DFT results

At the r²SCAN+rVV10 level, SrNiGeN [No. 129] shows a ΔE_f of -0.7 eV per atom.

At the HSE06 level, ordered Sn0.4Si0.6 [No. 44] (under 1.5 GPa) shows an average volume per atom of 25 Å³/atom.

At the PET-OMAD-S (machine-learned potential) level, BaPt3Ga4 [No. 123] (remark: without LO-TO splitting) shows a highest Γ-point phonon frequency of 189 cm⁻¹.

According to PBEsol, ordered Cd0.5Mg0.5S0.5Se0.5 [No. 160] (under biaxial strain of +1.5% in the (0001) plane, other dimensions fixed) has a min. optical phonon freq. at Γ (imag. as negative) of 33.02 cm⁻¹.

According to r²SCAN+rVV10, PbZnSSe [No. 186] (under 1 GPa) (remark: without LO-TO splitting) has a highest Γ-point phonon frequency of 267 cm⁻¹.

According to PET-MAD-S 1.6 (machine-learned potential), Ta6W4CuRh [No. 139] has an average volume per atom of 16 Å³/atom.

According to PBEsol, isokite (CaMgPO4F) has a ΔE_f of -3.0 eV per atom.

According to r²SCAN, Rb2BaCd2O4 [No. 12] (using the Cs2BaCd2O4 cell parameters) has a calculated energy gap of 1.7 eV.

At the r²SCAN level, Sc4SnC2Se [P-6m2] shows an average volume per atom of 17 Å³/atom.

According to r²SCAN, Be3ZnSeTe3 [Pm] has a ΔE_f of -0.5 eV per atom.

According to PBEsol, YScAlN3 [C2/m] has a ΔE_f of -1.6 eV per atom.

According to r²SCAN+D3(BJ)+SOC, LiZnBiF6 [No. 143] has an average volume per atom of 11 Å³/atom.

At the HSE06 level, ZnSb2 [No. 33] shows a calculated energy gap of 1.3 eV.

At the HSE06 level, PbZn4SSe4 [No. 160] (using the CdZn4SSe4 cell parameters) shows a calculated energy gap of 1.5 eV.

At the PBEsol level, Mg2ScNbO6 [No. 12] shows a harmonic mean of the directional hole effective masses of 1.100 mₑ, a Voigt–Reuss–Hill shear modulus of 89.10 GPa, a VRH Young's modulus of 229.2 GPa, a VRH Poisson's ratio of 0.286 and a longitudinal wave speed c_L in a polycrystal of 8.386 km/s.

According to r²SCAN, ordered Mg0.5Zn0.5SnAs2 [No. 82] (under biaxial strain of +2% in the (100) plane, other dimensions fixed) (remark: without LO-TO splitting) has a highest Γ-point phonon frequency of 287 cm⁻¹.

According to PBEsol, MgIn2GeO6 [No. 148] has a ΔE_f of -1.9 eV per atom.

According to PBEsol, B7As2Sb5 [No. 160] has an electron effective mass m* of 0.30 mₑ.

According to OFR2, IrCuAl6 [P4/mmm] has a D(E) averaged from about 0.2 eV below to about 0.2 eV above E_F of 0.364 states/eV per atom.

At the PBEsol level, SrGa2S2Se2 [Cccm] shows an average volume per atom of 25 Å³/atom.

At the HSE06 level, InGa2Al3P6 [No. 156] (remark: doubtful) shows an electron effective mass m* of 0.43 mₑ.

According to PBEsol, SrPdCl4 [No. 140] has a harmonic mean of the directional hole effective masses of 1.940 mₑ, a Voigt–Reuss–Hill shear modulus of 13.97 GPa, a VRH Young's modulus of 37.53 GPa, a single-crystal elastic constant C11 of 52.67 GPa, a single-crystal elastic constant C12 of 32.42 GPa and a single-crystal elastic constant C13 of 30.77 GPa.

At the MS-PBEl level, Mn2CoSn [F-43m] (+1% biaxial strain in the (111) plane) shows an average volume per atom of 15 Å³/atom.

According to HSE06, LuCuO2 [P63/mmc] has a calculated lowest direct bandgap of 4.126 eV.

At the PET-OMat-S (machine-learned potential) level, In4P3As [Pmm2] shows a ΔE_f of -0.2 eV per atom.

According to r²SCAN, Zr2HfIn3 [No. 123] has a theoretical density of 8.983 g/cm3, an average nearest-neighbor distance of 3.125 Å, a lattice parameter a of 3.132 Å, a c-axis length of 13.29 Å and a mean Zr-site bond distance (CN = 12) of 3.137 Å.

At the HSE06 level, SbRh3 [No. 221] shows a D(E) averaged from about 0.2 eV below to about 0.2 eV above E_F of 0.257 states/eV per atom and an average Fermi velocity of 4.877 10⁵ m/s.

At the MS0 level, TaV3C2N2 [No. 156] (remark: doubtful: it includes the strain energy of another functional's geometry) shows a ΔE_f of -0.6 eV per atom.

At the PET-OMat-S (machine-learned potential) level, Sc3Ru2Cu [No. 65] shows a min. optical phonon freq. at Γ (imag. as negative) of 86.61 cm⁻¹.

At the HISS level, TaPt2Al [No. 123] shows a calculated energy gap of 0.0 eV.

According to optB86b-vdW+U, Ba2VO4 [No. 139] ((100) in-plane biaxial strain of +2%) has a net magnetization of 0.1 μB/atom.

According to r²SCAN, AlLa [No. 221] (using the MgLa cell parameters) has an average nearest-neighbor distance of 3.444 Å and a mean Al-site bond distance (CN = 8) of 3.444 Å.